cubic FeCoNiAl (space group F-43m), manganese dopant on a cobalt site, site fraction 1/8 by DFT-LDA (remark: doubtful) => net spin magnetisation per cell 31.67 μ_B
monoclinic V2MoSe6 (space group C2/m), two-dimensional structure, 2 ML by r2SCAN meta-GGA => workfunction 5.32 eV
rhombohedral La6ZrO12 (space group R-3), neutral copper interstitial, supercell of 38 atoms by HSE06 hybrid DFT => density of electronic states g(E) within roughly 0.4 eV on either side of the Fermi level 0.009 states/eV per atom, net spin magnetisation per cell 1 μ_B, largest atomic spin magnetic moment 0.543 μ_B
aluminum (Al), film, in (10-11) orientation,, about 11 Å thick, with cobalt in place of the outermost aluminum by r2SCAN meta-GGA => calculated band-gap energy 0.00 eV
BiSeBr (space group P3m1) by HLE17 => effective mass of electrons 0.41 m₀
rhombohedral Sc4CoZnGa2 (space group R-3m), neutral cobalt on the zinc site, 32-atom supercell, elemental reference states by MACE-MPA-0 (machine-learned potential) => formation enthalpy 0.29 eV
ZrSn2Se6 (space group P-31m) by r2SCAN+D3(BJ) => calculated band-gap energy 0.30 eV
monoclinic GeSi4C4Sn (space group Cm), gallium dopant on a germanium site, site fraction 1/5 by r2SCAN+SOC (remark: doubtful: it includes the strain energy of another functional's geometry) => ΔE_sub -0.26 eV
trigonal HfZrVS6 (space group P312), two-dimensional structure, thickness 1 layer by HISS (remark: doubtful) => electron affinity χ 5.94 eV
rhombohedral MgZnPbMnO6 (space group R3) by HSE06 hybrid DFT => calculated band-gap energy 2.53 eV
tetragonal MgRh2Ni (space group I-4m2), neutral rhodium vacancy defect (site 2 of 2), 32-atom supercell, elemental reference states by MACE-MPA-0 (machine-learned potential) => formation enthalpy 1.28 eV
Hf4NbC5 (space group C2/m), neutral Hf vacancy (site 2 of 2), 30-atom cell by r2SCAN meta-GGA => average outward displacement of the defect's nearest neighbors 0.117 angstrom, displacement d_max of the most displaced host atom 0.122 angstrom
Ag3PSe4 (space group Pmn21), Fe substituting for Ag (site 2 of 2), 1 in 12 by DFT (PBEsol) => net spin magnetisation per cell 3.074 μ_B, largest atomic spin magnetic moment 2.660 μ_B
brownmillerite-type Sr2In2O5, zirconium dopant on an indium site (6-fold site), site fraction 1/8 by DFT (PBEsol) => calculated widest gap in the density of states around EF 1.737 eV, calculated electronic gap between occupied and empty levels 0.000 eV
orthorhombic V3Cr5 (space group Cmmm), neutral vanadium on the chromium site (site 3 of 3), in the vanadium-rich limit, using a cell of 32 atoms by N12 (remark: doubtful: it includes the strain energy of another functional's geometry) => formation enthalpy -0.04 eV
tetragonal Mn2AlSi (space group P4/mmm), neutral aluminum vacancy defect, supercell of 32 atoms by PBEsol+DMFT => maximum long-time d-shell magnetic moment in the paramagnetic phase 2.220 μ_B, largest equal-time local magnetic moment of any d shell 2.722 μ_B